corundum (Al2O3), (Mg_Al + V_Al) complex, charge -1, spin 1/2, about C1 symmetry, nucleus: Al with 6 O at 1.85 to 1.96 Å, 3.98 Å from the atom with the most spin / DD-PBE0 on HSE06 geometries (remark: the ground state is unsure) / quadrupole coupling eQVzz/h of ²⁷Al: 2.71 MHz / net spin on the atom (in its Voronoi cell): 0.005 electrons
AlN, (V_Al + H_i) complex, charge -1, spin 1/2, about Cs symmetry, nucleus: Al with 4 N at 1.87 to 1.93 Å, 1.87 Å from the atom with the most spin, mean of 2 alike / HSE06 hybrid DFT / quadrupole coupling eQVzz/h of ²⁷Al: 6.37 MHz / field-gradient asymmetry η: 0.12 / net spin on the atom (in its Voronoi cell): -0.003 electrons / net s spin on the atom (in its PAW sphere): -0.003 electrons / net p spin on the atom (in its PAW sphere): -0.006 electrons / net d spin on the atom (in its PAW sphere): 0.003 electrons